We ran optB88-vdW//rev-vdW-DF2 on the splitting of adsorbed Ir(acac)(CO) into Ir(acac)* and CO* on the (100) surface of iridium (acac: acetylacetonate) (remark: this method puts whole depositions too far uphill) and found that its ΔE_rxn (species adsorbed separately) is -0.22 eV.
We ran RPBE//rev-vdW-DF2 on the surface step AlH(CH3)* → AlH* + CH3* on aluminum/copper-terminated θ-CuAl2(101) (remark: this method puts whole depositions too far uphill) and found that its ΔE_rxn (species adsorbed separately) is 0.25 eV.
We ran HSE06-D3(BJ)//r²SCAN+rVV10 on the etch step (*Si)(*SiH)2Si• + ClF3(g) → (*Si)(*SiH)2SiF + ClF2(g) (the dangling bond taking F from ClF3) on (110) surface of silicon with every outermost atom terminated by a single hydrogen atom (1.25 nm² cell) (remark: not checked against measurements; other bonds change too) and found that its energy change on forming the adsorbed products from the separated reactants is -6.30 eV.
When the reaction Zr(CH3O)(MeCp)* → Zr(MeCp)* + CH3O* on Al-terminated D023-ZrAl3(110) is calculated with r²SCAN+rVV10//rev-vdW-DF2 (remark: this method puts whole depositions too far uphill), the ΔE_rxn (species adsorbed separately) is -0.08 eV.
When the dissociation step *SiH3N(CH3)2 → *N(CH3)2 + *SiH3 on the (111) facet of Mo is calculated with r²SCAN+rVV10//rev-vdW-DF2 (remark: not checked against measurements), the ΔE_rxn (species adsorbed separately) is -1.69 eV.
We ran rev-vdW-DF2 on the reaction H2* → 2 H* on Al-terminated RuAl(100) precovered with 14.9 Al per nm² (1.07 nm² cell) (remark: not checked against measurements; the layer is metastable) and found that its ΔE_rxn (species adsorbed separately) is -0.25 eV.
We ran rev-vdW-DF2 on r²SCAN+rVV10 geometries on the reaction Ga-O + NH3 → Ga-NH2 + H-O of one molecule with one Ga-O bond in Ga2O3 in non-crystalline form (lowest found in a search over such bonds) (remark: the same calculation in r2SCAN+rVV10 missed its lab check on reaction energies; a learned potential made the glass; the search is unsure in glasses with a metal; the attacked bond doesn't fully break; includes a lasting rearrangement of the glass) and found that its ΔE_rxn (vs. free molecule + empty glass, negative = favourable) is -0.97 eV.
We ran rev-vdW-DF2 on the reaction NH2* → NH* + H* on Rh(211) precovered with 9.4 NH per nm² (1.07 nm² cell) (remark: not checked against measurements) and found that its ΔE_rxn (species adsorbed separately) is 0.86 eV.
We ran rev-vdW-DF2 on the cleavage of CF2C(O)CC(CF2)O* into CF2C(O)CC(CF)O* and F* on Al/Cu-terminated η2-CuAl(001) (setting with b shortest and a longest) (remark: not checked against measurements) and found that its ΔE_rxn (species adsorbed separately) is -1.55 eV.
When the surface step H2* → 2 H* over Al-terminated Al3Ta(110) carrying 17.2 Al per nm² (1.4 nm² cell) is calculated with r²SCAN+rVV10//rev-vdW-DF2 (remark: not checked against measurements; a stray imaginary mode, so a lower structure may lie near), the ΔE_rxn (species adsorbed separately) is -0.13 eV.
When the reaction Al(C2H5)2(acac)* → Al(C2H5)(acac)* + C2H5* on Al-terminated Ni2Al3(10-11) (acac: acetylacetonate) is calculated with r²SCAN+rVV10//rev-vdW-DF2 (remark: this method puts whole depositions too far uphill), the ΔE_rxn (species adsorbed separately) is -0.41 eV.
We ran rev-vdW-DF2 on r²SCAN+rVV10 geometries on the reaction B-N + H2S → B-SH + H-N of one molecule with one B-N bond in sp²-hybridized amorphous BN (at one 1.48 Å bond picked for a low transition state and for a low product, with the attacked B bonded to 3 N, and the leaving N to 3 B at angles of 102° and 143° to the bond) (remark: the same calculation in r2SCAN+rVV10 missed its lab check on reaction energies; the glass is a bond-switching model; other bonds change too) and found that its ΔE_rxn (vs. free molecule + empty glass, negative = favourable) is -2.01 eV.
We ran optB88-vdW//rev-vdW-DF2 on the reaction CH3N(CH3)CH2C(CH3)O* → CH3CCH2N(CH3)CH3* + O* on Al-terminated NiAl(100) (remark: not checked against measurements) and found that its ΔE_rxn (species adsorbed separately) is -1.14 eV.
We ran r²SCAN+rVV10//rev-vdW-DF2 on the reaction TiCp2* → Ti(Cp)* + (Cp)* on Si-terminated TiSi(210) (axes b < c < a) (remark: this method puts whole depositions too far uphill; the surface itself rearranges) and found that its ΔE_rxn (species adsorbed separately) is -0.20 eV.
When the WCl6 + H → WCl5 + HCl reaction with all species adsorbed on W(110) is calculated with optB88-vdW//rev-vdW-DF2 (remark: this method puts whole depositions too far uphill), the ΔE_rxn (species adsorbed separately) is -1.42 eV.
We ran HSE06-D3(BJ)//r²SCAN+rVV10 on the reaction O-H* + (O)2Zr(NEtMe)2* → (O)3Zr(NEtMe)* + HNEtMe (later ligand exchange; following O-H* + Zr(NEtMe)4 → O-Zr(NEtMe)3* + HNEtMe and then O-H* + O-Zr(NEtMe)3* → (O)2Zr(NEtMe)2* + HNEtMe; the grafted Zr is bonded to two O of the surface) on amorphous SiO2 with 4.1 × 10¹⁴ OH groups/cm² (1.45 nm² cell) (remark: not checked against measurements; may be largely strain; one patch of a glass that a learned potential made) and found that its ΔE_rxn (to separated products) is 0.41 eV, its energy of reaction to the adsorbed products, without desorption is -0.48 eV and its gaseous product desorption energy is 0.89 eV.